Calculated properties

According to vdW-DF2, Al6Cu2RhPt3 (I4mm) (+2% isotropic strain within the (001) plane) has a density of states within about 0.4 eV of the Fermi level of 0.376 states/eV per atom and a mean in-plane stress, positive in tension of 2.822 GPa.
At the hybrid DFT (HSE06) level, PdAuO2 (P2/m) shows a density of states within about 0.4 eV of the Fermi level of 0.146 states/eV per atom and a highest zone-centre vibration of the computed cell of 601.1 cm⁻¹.
At the WC level, primitive mixed CuAu copper zinc tin selenide shows a density of states within about 0.4 eV of the Fermi level of 0.241 states/eV per atom.
According to optB86b-vdW, NbTiZrN3 (P312) has a density of states within about 0.4 eV of the Fermi level of 0.537 states/eV per atom.
According to DFT-PBEsol, Zr2CN (P3m1) has a density of states within about 0.4 eV of the Fermi level of 0.250 states/eV per atom.
According to vdW-DF3-opt1, NbTeS (P2/m) has a density of states within about 0.4 eV of the Fermi level of 0.558 states/eV per atom and an energy of mixing from NbTe2 and NbS2 in the P-3m1 structure of -6.562 meV/atom.
According to r²SCAN+rVV10, Ga2Ni4AgCo (I4/mmm) has a density of states within about 0.4 eV of the Fermi level of 0.534 states/eV per atom, a spin polarisation near the Fermi level of -38.37 %, a largest spin moment on one atom of 1.986 μB and an energy of mixing from CoNi2Ga and AgNi2Ga in the P4/mmm structure of 26.87 meV/atom.
At the hybrid DFT (HSE06) level, Mo3TiSi2C6 (P3m1) (uniaxial [0001] strain of +1.5%) shows a density of states within about 0.4 eV of the Fermi level of 0.306 states/eV per atom, an energy relative to the unstrained cell of 2.806 meV/atom and a uniaxial stress, positive in tension of 4.941 GPa.
According to rev-vdW-DF2, SnY (P2_1/m) has a density of states within about 0.4 eV of the Fermi level of 0.570 states/eV per atom.
At the DFT-PBEsol level, Ba3La3AlGa2Si3 (C2) shows a density of states within about 0.4 eV of the Fermi level of 0.747 states/eV per atom.
According to DFT (LDA), Bi3Au6Te2Se (Cm) has a density of states within about 0.4 eV of the Fermi level of 0.412 states/eV per atom.
At the MS-PBEl level, MoW2Ta (Immm) shows a density of states within about 0.4 eV of the Fermi level of 0.424 states/eV per atom.